{"formula": "Bi2O2Se (001) surface", "sg": "C2/c, monoclinic", "case": "8.6 Å thick film", "xc": "HSE06", "VBM depth below vacuum [eV]": 6.30, "measured": "Bi2O2Se (I4/mmm): ionisation energy 5.1 eV (n-type, valence band level)"}
{"formula": "SnYCsCl6 (11-20) surface", "sg": "P312, trigonal", "case": "3.6 Å thick film", "xc": "MGGAC", "VBM depth below vacuum [eV]": 6.73}